DFT results

Formula; Symmetry; Functional; Result
MgZrO3; R3c; DFT (r2SCAN); B0 161 GPa
Zr-Cu-Al compound ZrCu₃Al₂; No. 191; DFT (r2SCAN); "Zr 4d PDOS at EF (states/eV/Zr atom) 1.40; Cu 3d PDOS at EF (states/eV/Cu atom) 0.12; Al 3p PDOS at EF (states/eV/Al atom) 0.34"
V-Ir compound V₃Ir₅; No. 38; DFT (r2SCAN); "V 3d orbital occupancy per atom 3.9; vanadium 3d band centre (filled states only, Fermi level at zero) -2.17 eV; Ir 5d orbital occupancy per atom 7.9; iridium 5d band centre (filled states only, Fermi level at zero) -3.66 eV"
Co-Ni-Zn-Sn compound CoNiZnSn; No. 216; DFT (r2SCAN); "Co 3d PDOS at EF (states/eV/Co atom) 0.38; Ni 3d PDOS at EF (states/eV/Ni atom) 0.21; Zn 3d PDOS at EF (states/eV/Zn atom) 0.009; Sn 5s PDOS at EF (states/eV/Sn atom) 0.030; Sn 5p PDOS at EF (states/eV/Sn atom) 0.22"
Ba₆TlSb₂I₃; No. 12; r²SCAN+rVV10; "formation energy relative to the convex hull 41 meV atom⁻¹; cohesive energy of the solid 3.58 eV atom⁻¹; density ρ 5.06 g/cc; ΔHf (incl. SOC) -1.449 eV atom⁻¹"
Li2UMoO6; P1; r²SCAN+U; average molybdenum spin moment with its induced spin polarisation included 2 μ_B
calcium neptunium nitride Ca₄NpN₅; No. 87; hybrid DFT (HSE06); calculated bandgap energy 2.6 eV
RbHg2MnCl8; P-1; r²SCAN+U+rVV10; net magnetization 0.0 Bohr magnetons per atom